HfO2/SiO2 on Si(001), O atom (bonded to 2 Hf at 1.95 to 2.06 Å with an angle of 107°; 2.0 Å from the defect's centre; 3.1 Å into the amorphous HfO2 from the SiO2/HfO2 interface nearest the channel's upper face) at an O vacancy (charge +2; 4.5 Å into the amorphous HfO2 from the SiO2/HfO2 interface nearest the channel's upper face) in a stack
functional: HSE06
remark: one small model of the interface; includes a wider rearrangement of the stack
IAO-derived net atomic charge q(O) in the ground state: -0.78 e